Simulation summary

At the GGA-PBEsol level, the (110) surface of Sc2Ag3 (I4/mmm) (4.9 Å film) shows an electron work function of 3.86 eV.

According to GGA-PBEsol, Ta_Zr in ZrCs₂O₃ (Cmcm) (on 1 of 6 sublattice sites) has an energy of substitution of 2.30 eV.

At the optPBE-vdW level, a (11-20) film of KIrF6 (about 8 Å thick (on the ordered crystal's own axes)) shows a maximum spin magnetic moment on a single atom of 1.244 Bohr magnetons.

According to GGA-PBEsol, Cd substituting for Pd (next to 2 Mg, 4 Mn and 6 Pd) in MgMn2Pd5 (C2/m) (1 in 20) (remark: doubtful: it relaxed to a cell whose proportions differ from the given one's by over 8%) has an energy of substitution of 0.45 eV.

At the r²SCAN level, Pt₂Ge (P31m) shows a lattice constant a of 6.718 angstrom and a length of lattice vector c of 3.563 angstrom.

According to HSE, a (1 0 0)-oriented surface of HgCd₂Te₃ (Pmn2₁) (film 9.2 angstroms in thickness) has a calculated band gap Eg of 1.81 eV.

According to r²SCAN+rVV10, the (110) surface of NiAsO4 (I41md) (13.2 Å film) has a conduction band minimum below the vacuum level of 7.39 eV.

At the GGA-PBEsol level, AlTi₅Rh₂Cu₄ (I4mm) shows an atomic volume of 13.9 Å^3/atom.

According to r²SCAN, the (10-10) surface of Pt3Al2 (P63/mmc) (9.3 Å film) has a mean NN distance of 2.498 angstrom, a separation of the film's two opposite outermost atomic planes of 7.566 angstrom and a closest atom–atom distance of 2.442 angstrom.

According to optPBE-vdW, Pb₃TeSeBr₂ (P-1) (remark: doubtful: it includes the strain energy of another functional's geometry) has an energy relative to the composition-weighted average of Pb₃Te₂Br₂ and Pb₃Se₂Br₂ in their C2/m forms of 8.137 meV/atom.

At the PBEsol+D3(BJ) level, Mg substituting for Li in LiInP2O7 (P21) (1 in 6) shows a net μ_spin per cell of 1 Bohr magnetons and a maximum spin magnetic moment on a single atom of 0.468 Bohr magnetons.

According to r²SCAN+D3(BJ), a 2D sheet of HfSeTe (Cm) (1-layer) has a conduction band minimum below the vacuum level of 4.76 eV.

According to optB86b-vdW, Fe_Cu in CuPd₂Mg₆ (P-3m1) (on 1 of 4 sublattice sites) has a density of states within about 0.4 eV of the Fermi energy of 0.421 states/eV per atom, a spin polarisation near the Fermi level of -18.21 %, a net μ_spin per cell of 2.221 Bohr magnetons and a maximum spin magnetic moment on a single atom of 2.399 Bohr magnetons.

At the MACE-MPA-0 (machine-learned potential) level, Ru₃MoV₂ (P4/mmm) (remark: without LO-TO splitting) shows a highest Γ-point phonon frequency of 266 cm-1.

At the GGA-PBEsol level, a (1 1 0)-oriented surface of CuPdHf (P4/mmm) (film 4.7 angstroms in thickness) shows a density of states within about 0.2 eV of the Fermi energy of 0.695 states/eV per atom.

At the HSE level, vanadium replacing Sr in scheelite-type MoSrO₄ (on 1 of 8 sublattice sites) shows a lattice constant a of 5.407 angstrom, a length of lattice vector c of 11.93 angstrom, a doped-site bond distance d_avg, averaged over the 8 nearest neighbours of 2.566 angstrom and a per-atom volume change ΔV/V0 of -1.607 %.